Rh2V3Ta3 (R32), neutral vacancy on the Ta sublattice, 32-atom supercell by r2SCAN+SOC => density of states within about 0.4 eV of the Fermi energy 0.878 states/eV per atom